Calculated properties

bare siloxane-terminated α-quartz SiO2(0001), reaction Ta(NMe2)5 → Ta(NMe2)4* + NMe2* (dissociative adsorption), 1.44 nm² surface cell
functional: r²SCAN+rVV10
remark: this method missed its lab check on barriers; may be largely strain
activation barrier (from the adsorbed state): 3.55 eV
transition-state energy (relative to the separated reactants): 2.87 eV
overall barrier (largest rise from any state to a later one): 3.55 eV

Ge(110) surface with each topmost Ge atom bonded to one F atom, etch step (*Ge)GeF3 + H2O(g) → *GeH + GeF3(OH)(g) (H2O breaking the last Ge-Ge back bond; once the site has reacted with 2 F2), 1.36 nm² supercell
functional: HSE06-D3(BJ)//r²SCAN+rVV10
remark: r2SCAN+rVV10 missed its lab check on barriers; a higher saddle may lie on the way; the saddle covers only a later part of the step
activation barrier (from the adsorbed state): 1.00 eV
transition-state energy (relative to the separated reactants): 0.39 eV
overall barrier (largest rise from any state to a later one, desorption included): 1.00 eV

F-terminated Si(111) with one F per top-layer Si atom, etch step (*Si)3Si• + PF5(g) → (*Si)3SiF + PF4(g) (the dangling bond taking F from PF5), surface unit cell of 1.15 nm²
functional: RPBE//r²SCAN+rVV10
remark: r2SCAN+rVV10 missed its lab check on barriers; semilocal DFT tends to lower or remove radicals' barriers
activation barrier (from the adsorbed state): 1.10 eV
reverse barrier (from the adsorbed products): 1.54 eV
overall barrier (largest rise from any state to a later one, desorption included): 1.32 eV

β-Si3N4(0001) surface with 6.0 NH2 groups and 6.0 NH groups per nm², etch step (*N)2(*NH)Si(SH) + HCl(g) → (*N)2(*NH)SiCl + H2S(g) (HCl replacing SH), 1.50 nm² supercell
functional: HSE06-D3(BJ)//r²SCAN+rVV10
remark: r2SCAN+rVV10 missed its lab check on barriers; a higher saddle may lie on the way; a lower path may exist; a proton is already shared or passed in the adsorbed state; the saddle may be that of another motion
activation barrier (from the adsorbed state): 2.35 eV